DFT results

V_Si-3H complex near the Si4O5N2/Si(001) interface, 3.4 Å into the Si from interface 1 by HISS (remark: one site in one model; a nearby site is lower; a lower state of another sort isn't counted; not checked against measurements) → total binding energy with respect to 3 isolated H atoms (positive = stable), with the charge state held at +1 9.92 eV, total binding energy with respect to 3 isolated H atoms (positive = stable), with the charge state held at -1 9.73 eV, energy to remove 3 H atoms to the free-atom limit, Fermi level at the top of the Si valence band 9.92 eV, binding energy relative to 3 free H atoms (positive if bound), Fermi level at the CBM of Si 9.73 eV
Si vacancy with added 3 H near the interface of nitrided SiO2 on 4H-SiC(11-20), 2.2 Å into the 4H-SiC from interface 1 by r2SCAN (remark: one site in one model; the defect moves or rebonds away from this site; includes a wider rearrangement of the stack; not checked against measurements) → total binding energy with respect to 3 isolated H atoms (positive = stable), with the charge state held at +1 10.61 eV, total binding energy with respect to 3 isolated H atoms (positive = stable), with the charge state held at 0 12.02 eV, binding energy (positive if bound) relative to 3 free H atoms (Fermi level at mid-gap of 4H-SiC) 12.01 eV